Within HSE06, a native O interstitial in MgO (spin-1/2 defect with charge -1 in a roughly D3d configuration) (remark: this charge is never the stable one) is found to have a net spin on all the Mg atoms of -0.01 electrons and a net spin on all the O atoms of 1.01 electrons.
Within transition-state theory with Eckart tunneling on ωB97M-V//ωB97X-D3(BJ), the gas-phase silylation WH2Cp2 + Si2H6 → WH(SiH3)Cp2 + SiH4 (remark: not checked against measurements; a lower saddle may exist) is found to have a log10 of the rate constant in cm³ molecule⁻¹ s⁻¹ (100 °C, high-pressure limit) of -40.6, a log10 of the rate constant in cm³ molecule⁻¹ s⁻¹ (200 °C, high-pressure limit) of -35.0, a log10 of the rate constant in cm³ molecule⁻¹ s⁻¹ (300 °C, high-pressure limit) of -31.4 and a log10 of the rate constant in cm³ molecule⁻¹ s⁻¹ (400 °C, high-pressure limit) of -28.8.